DFT results

| Crystal | Symmetry | Case | Method | Remark | Mean atomic volume [A^3/atom] |
|---|---|---|---|---|---|
| Ni2CuIn | P4/mmm | - | SevenNet-0 (machine-learned potential) | - | 13.3 |
| KGe2H3O5 | P1 | - | AM05 | - | 14.8 |
| CsRbHfBr4I2 | Cm | - | rSCAN | - | 39.0 |
| CaFeC | P4/nmm | - | DFT-LDA | - | 15.3 |
| PbSnS3 | C2/m | - | vdW-DF-cx | - | 24.1 |
| ordered Cd0.25Hg0.25Zn0.5Te | I-4 | - | r2SCAN+D3(BJ) | - | 31.2 |
| RuNi2Al3 | P4/mmm | - | r2SCAN meta-GGA | - | 12.3 |
| ordered In0.25Al0.75P0.25As0.75 | Pmm2 | -3% strain applied along the [010] axis | optB88-vdW | - | 23.8 |
| Pt3SeS5 | R3 | - | HSE06+D3(BJ) | doubtful: it relaxed to a cell whose proportions differ from the given one's by over 8% | 17.3 |
| SrAg2SiSSe3 | P1 | - | r2SCAN+SOC | - | 24.4 |
| Cu2ZnCl4 | P-42m | - | DFT-LDA | - | 19.6 |
| Ba4Pt2ZnCuSb4 | Imm2 | -3% strain applied along the [001] axis | optB88-vdW | - | 30.0 |